r2SCAN run on V2ReRu in P4/mmm finished: density of states at the Fermi level with spin-orbit coupling = 0.86 per eV per atom
r2SCAN run on LaNiRh₄Sn₂ in R3̄m finished: density of states at the Fermi level with spin-orbit coupling = 0.65 per eV per atom
r2SCAN run on Ta₇Ir in Pm3̄ finished: density of states at the Fermi level with spin-orbit coupling = 0.91 per eV per atom, SOC-corrected cohesive energy = 7.65 eV/atom
r2SCAN run on HfCrSi₂ in Pbam finished: density of states at the Fermi level with spin-orbit coupling = 0.42 per eV per atom, SOC-corrected cohesive energy = 5.24 eV/atom